First-principles data

We ran r²SCAN on RbSc$_2$Cl$_7$ (Cmmm) and found that its static relative permittivity is 13.2.

When Cs$_4$Ca$_2$Te$_3$S (Cm) (shear strain of +4.5% between the [001] and [010] directions) is calculated with PBEsol, the static relative permittivity is 9.2.